First-principles data

formula, space group, case, method, remark, result
"hydroxylated monoclinic ZrO2(001), with 7.5 bridging OH per nm²", -, "reaction O-H* + SiMe3(NMe2) → O-SiMe3* + HNMe2 (first ligand exchange), 1.07 nm² cell", r2SCAN+rVV10, -, Bader partial charge of the reacting oxygen atom at the transition state -1.37 e; Bader partial charge of the reacting hydrogen atom at the transition state 0.51 e; Bader partial charge of the reacting silicon atom at the transition state 2.99 e; Bader partial charge of the reacting nitrogen atom at the transition state -1.33 e
non-crystalline SiO2 with 4.1 surface OH groups per square nanometer, -, "reaction O-H* + Ru(cymene)(chd) → O-Ru(cymene)(chd·H)* (Ru(cymene)(chd) = (1,3-cyclohexadiene)(p-cymene)ruthenium), surface cell area 1.45 nm²", r2SCAN+rVV10, this method missed its lab check on barriers; a lower path may exist; one patch of a glass that a learned potential made; the saddle may be that of another motion; the slab has a lower form, transition-state energy relative to the adsorbed state 0.64 eV; ΔETS (vs. separated reactants) -0.63 eV
cadmium telluride (CdTe), "F-43m, #216", "30-degree Shockley partial, Burgers vector 1/6⟨112⟩, line along ⟨110⟩, glide plane (111), core structure: glide set, unreconstructed, dipole array with cores 22 Å apart", dielectric-dependent r2SCAN hybrid on r2SCAN geometries, the same calculation in r2SCAN missed its lab check, "relative core energy ΔE_core (vs the r2SCAN ground-state core, mean of Cd and Te cores) 0.002 eV/Å"
clean m-HfO2(-111), -, "F atom (in F3Si; bonded to Si; one of 2 alike) of reacted SiF4 (split into F3Si (on Hf and O) and F (on Hf)), adsorbed at an areal density of 0.76/nm²", PBEsol ΔSCF on r2SCAN+rVV10 geometries, not checked against measurements; other products may be lower, F 1s core-electron binding energy shift (ΔCEBE) relative to F bound to Si in an isolated SiF4 molecule -1.88 eV
H/Si(110), -, "reaction GaCH3(g) + H* → GaH(CH3)* (insertion in a surface bond) at a surface Si atom, cell area 1.25 nm²", RPBE//r2SCAN+rVV10, not checked against measurements, "barrier height ΔE‡ referenced to the adsorbed reactant state 0.75 eV; transition state energy ETS referenced to the non-interacting reactants 0.89 eV; reverse activation barrier Ea,r 1.45 eV; overall kinetic barrier (largest E_later − E_earlier over all pairs of states) 0.89 eV"
gas-phase reaction AlF3(PH3) → AlF3 + PH3, -, -, a collision-limit estimate on r2SCAN-D4//PBE0-D3(BJ), not checked against measurements, "log10 k∞ (s⁻¹), upper bound, 200 °C 7.3; log10 k∞ (s⁻¹), upper bound, 300 °C 8.9; log10 k∞ (s⁻¹), upper bound, 400 °C 10.1"
a-InGaZnO4 obtained at a quenching rate of 270 K ps⁻¹, -, "Zn atom (bonded to 4 O; 3.94 Å from the defect) at an O vacancy (charge 0; the missing O was bonded to 1 In, 2 Ga and 1 Zn; nearest metals In at 1.2 Å, Ga at 1.7 Å, Ga at 2.3 Å, Zn at 2.6 Å and In at 3.6 Å)", LAK on r2SCAN geometries, such values missed their lab check; a learned potential made the glass, ⁶⁷Zn quadrupolar coupling constant C_Q -21.4 MHz
gas-phase reaction SiI3CH2CHCH2 → SiI2CH2CHCH2 + I, -, -, RPBE//PBE0-D3(BJ), not checked against measurements, ΔH_rxn at 298 K 244.5 kJ mol⁻¹